crystal & case & theory & remark & defect charge q for the Fermi level at that of the electrode [e] & number of electrons transferred from the defect to the electrode (Bader) & hydrogen Bader charge [e] & nearest-neighbor distance of the H atom, to Hf [Å] \\
\hline
H_O in the TiN(001)/m-HfO2(010)/TiN(001) stack & monoclinic HfO2 region, 9.9 Å away from the last atomic plane of the electrode at interface 1, bonded to 3×Hf, 9.4×10¹³ cm⁻² & DFT-r2SCAN & one site in one model & 1 & 0.43 & -0.64 & 2.09 \\